Simulation summary

1. intermetallic IrSn (P-3m1, #164), Cd incorporated on the Ir sublattice, 1 in every 18 substituted: GGA-PBEsol substitution energy 0.4 eV
2. intermetallic IrIn (C2/m, #12), (010)-oriented surface, 4.4 Å slab: HSE calculated band gap 0.0 eV
3. InN (F-43m), Ni substituting for In, 1 in 16: PBEsol+SOC net spin moment of the cell 2.919 μB, largest spin moment on one atom 1.566 μB, largest orbital moment on one atom, in size 0.124 μB
4. ordered YAgSe0.75S0.25Te (Pm, #6): GGA-PBEsol hole mass (harmonic mean over directions) 0.728 m_e, shear modulus (Hill average) 15.47 GPa, Young's modulus (Hill average) 42.81 GPa, highest zone-centre vibration of the computed cell 265.4 cm⁻¹, energy of mixing from YAgSeTe and YAgSTe in the R-3m structure 3.533 meV/atom, Poisson's ratio (Hill average) 0.383